Zr3Al3N (space group Fd-3m), neutral Zr vacancy, Zr-rich by r2SCAN => unrelaxed formation energy 4.15 eV, change of net moment 0.0 μB
Ba3Y2Cu2PtO10 (space group C2/m), neutral Ba vacancy, site 4i at 0.15 0 0.54, Ba-rich by r2SCAN => unrelaxed formation energy 8.33 eV, change of net moment 2 μB
γ-Ta2Ba4O9 (space group P63/m), neutral oxygen vacancy defect, Wyckoff site 6h, x = 0.47, y = 0.05, z = 0.25, oxygen-rich growth by r2SCAN => unrelaxed formation energy 6.30 eV, change of net moment 0.0 μB
mitrofanovite Pt3Te4 (space group R-3m), neutral tellurium vacancy defect, Te-rich chemical potential, lattice site 6c, frac. coords. [0, 0, 0.29] by r2SCAN+rVV10 => unrelaxed formation energy 2.39 eV, change of net moment 0.0 μB
BaNb8O14 (space group Pbam), neutral Ba vacancy, Ba-rich by r2SCAN => unrelaxed formation energy 6.50 eV, change of net moment 1.9 μB
Ti2ZrN (space group Cmmm), neutral zirconium vacancy defect, Zr-rich regime by r2SCAN => unrelaxed formation energy 4.81 eV, change of net moment 0.0 μB
chalcopyrite copper gallium telluride (space group I-42d), neutral tellurium vacancy defect, Te-rich regime by r2SCAN+rVV10 => unrelaxed formation energy 3.81 eV, change of net moment 0.0 μB
GaRhLi2 (space group F-43m), neutral gallium vacancy defect, Ga-rich regime by r2SCAN => unrelaxed formation energy 3.19 eV, change of net moment 0.0 μB
Nb5S8 (space group P312), neutral Nb vacancy, site 1a at 0 0 0, Nb-rich by r2SCAN+rVV10 => unrelaxed formation energy 2.18 eV, change of net moment 1.1 μB
NiCu4Si2S7 (space group P1), neutral sulfur vacancy defect, Wyckoff position 1a at (0.8, 0.14, 0.21), S-rich limit by r2SCAN => unrelaxed formation energy 3.62 eV, change of net moment 0.0 μB
Al3GaAs4 (space group P-43m), neutral aluminum vacancy defect, Al-rich regime by r2SCAN => unrelaxed formation energy 4.73 eV
SrBiC2O6 (space group C2/c), neutral bismuth vacancy defect, Bi-rich regime by r2SCAN (remark: Another defect let the crystal relax to a form that is 5 meV per atom lower, so the crystal may be unstable, though in a metal so small a gain may come from the sampling of k-points) => unrelaxed formation energy 3.27 eV